DFT results

| Crystal | Symmetry | System | Method | Result |
|---|---|---|---|---|
| Cd₅Be₂O₇ | No. 9 | - | G0W0 with spin-orbit coupling | computed band gap 2.33 eV |
| Co₂PtGe₄As₂ | No. 14 | (302̄)-oriented surface | DFT-r2SCAN | work function 4.76 eV |
| NaSiSe₂ | No. 12 | - | DFT-r2SCAN | formation energy -0.89 eV/atom |
| Zn₄SeS₃ | No. 215 | - | DFT-HSE06 | computed band gap 3.08 eV |
| Cu4Mg4NiO9 | C2/m | (80-1) surface, slab: large | the study of adsorption in HSE06+D4 (starting from r²SCAN's structures) | adsorption energy of OH by HSE06+D4 1.86 eV |
| U3Zr4P8 | R-3m | - | DFT-r2SCAN | formation energy -1.36 eV/atom |
| In₂Al₃As₅ | No. 31 | - | r²SCAN+rVV10 | shear modulus 37 GPa; Young's modulus 95 GPa |
| Mg2GeSiN4 | Pc | - | r²SCAN+rVV10 | formation energy -1.10 eV/atom |
| KAs₃O₅ | No. 12 | - | r²SCAN+rVV10 | hole self-trapping energy 0.83 eV; depth of the self-trapped hole's level 1.93 eV |
| Y₂Ir₇ | No. 194 | - | DFT-r2SCAN | volume 17.4 Å³/atom |
| RbHf5N6 | P-3m1 | - | DFT-r2SCAN | volume 13.0 Å³/atom |
| ZnInGa₂AsS₄ | No. 1 | - | r²SCAN+rVV10 | bulk modulus 45 GPa |